First-principles data

formula & symmetry & system & method & remark & result \\
\hline
NaTmSe2 & R-3m & - & rMS-RPBEl & - & density of states within about 0.4 eV of the Fermi level 0.879 states/eV per atom; spin polarisation near the Fermi level -80.47 %; largest spin moment on one atom 1.715 μB \\
AgCuAuInBi2 & Pmm2 & (1,1) superlattice & PBEsol+D3 & - & volume 22.5 Å³ per atom \\
IrCo4Ni & C2 & - & GGA-PBEsol & doubtful & net magnetic moment 1.19 μB per atom \\
Ti4TeSSe6 & Pm & - & LDA & - & density of states within about 0.4 eV of the Fermi level 0.421 states/eV per atom \\
HfZrTi2Te8 & P2/m & (2,2) superlattice & r2SCAN+D3(BJ) & - & formation energy -0.92 eV per atom \\
MgCdSe2 & I-42d & - & rSCAN & - & hole mass (harmonic mean over directions) 0.420 m_e \\
Y4Ru2Zn2BC & Pmma & 2 + 2 superlattice & r²SCAN & - & volume 19.5 Å³ per atom \\
IrRh2Al3 & P4/mmm & - & PET-OMat-S (machine-learned potential) & - & volume 13.6 Å³ per atom \\